Calculated properties

solid Mo(C9H15N2Si)2O2 (C9H15N2Si has SMILES Cc1cccc([N-][Si](C)(C)C)n1) (molecular solid, P21/c, 4 f.u. per primitive cell) was studied in PBE0-D4//rev-vdW-DF2 (remark: the same calculation in rev-vdW-DF2 missed its lab check on differences between like compounds), where its energy of sublimation in the static-lattice approximation equals 149.7 kJ mol⁻¹, its estimated sublimation enthalpy ΔH_sub at 298 K (static ΔE_sub − 2RT) equals 144.7 kJ mol⁻¹ and its D4 vdW part of the vibrationless sublimation energy equals 157.8 kJ mol⁻¹. solid FeRu2(CO)12 (molecular crystal, space group Aea2, 4 formula units per primitive cell) was studied in r²SCAN-D4//rev-vdW-DF2 (remark: the same calculation in rev-vdW-DF2 missed its lab check on differences between like compounds), where its energy of sublimation in the static-lattice approximation equals 106.0 kJ mol⁻¹, its estimated sublimation enthalpy ΔH_sub at 298 K (static ΔE_sub − 2RT) equals 101.1 kJ mol⁻¹ and its D4 vdW part of the vibrationless sublimation energy equals 72.7 kJ mol⁻¹. solid Zr(C16H20)(BH4)2 (C16H20 has SMILES CC(C)(c1ccc[cH-]1)C(C)(C)c1ccc[cH-]1) (molecular solid, P-1, 2 f.u. per primitive cell) was studied in rev-vdW-DF2 (remark: this method missed its lab check on differences between like compounds; this functional's sublimation energies depend on the pseudopotentials), where its energy of sublimation in the static-lattice approximation equals 135.3 kJ mol⁻¹, its estimated sublimation enthalpy ΔH_sub at 298 K (static ΔE_sub − 2RT) equals 130.4 kJ mol⁻¹, its cohesive energy of the crystal relative to unrelaxed molecules equals 138.5 kJ mol⁻¹ and its intramolecular energy change on going from the crystal conformation to the relaxed gas-phase conformation equals -3.2 kJ mol⁻¹. Within r²SCAN+rVV10//rev-vdW-DF2, solid Mg(C13H25N2)2 (C13H25N2 has SMILES CC(=CC(C)=NC(C)(C)C)[N-]C(C)(C)C) (molecular solid, P21/c, 4 f.u. per primitive cell) (remark: the same calculation in rev-vdW-DF2 missed its lab check on differences between like compounds) is found to have an energy of sublimation in the static-lattice approximation of 154.3 kJ mol⁻¹ and an estimated sublimation enthalpy ΔH_sub at 298 K (static ΔE_sub − 2RT) of 149.3 kJ mol⁻¹.